DFT results

HSEsol predicts that KAu3S2 in P63/mmc has a computed minimum vertical gap between the valence and conduction bands of 1.76 eV, a density ρ of 5.88 g/cc and a decomposition energy ΔE_d (compound minus competing phases) of 60 meV per atom.
DFT-HSE06 gives Li2Ag2TiS4 in I-42m a computed minimum vertical gap between the valence and conduction bands of 2.72 eV, a density ρ of 3.51 g/cc and a decomposition energy ΔE_d (compound minus competing phases) of -6 meV per atom.